At the r²SCAN level, LiNi4Cd in F-43m shows a reflectance at 450 nm of 55 %, a reflectance at 550 nm of 61 %, a reflectance at 633 nm of 65 % and a reflectance at 650 nm of 65 %.
According to r2SCAN+rVV10, Ba2AlSnTe5 in Cmc21 has a Ba 5d PDOS at E_F (states/eV/Ba atom) of 0.11, an Al 3p PDOS at E_F (states/eV/Al atom) of 0.065, a Sn 5s PDOS at E_F (states/eV/Sn atom) of 0.67, a Sn 5p PDOS at E_F (states/eV/Sn atom) of 0.14, a Te 5s PDOS at E_F (states/eV/Te atom) of 0.006 and a Te 5p PDOS at E_F (states/eV/Te atom) of 0.38.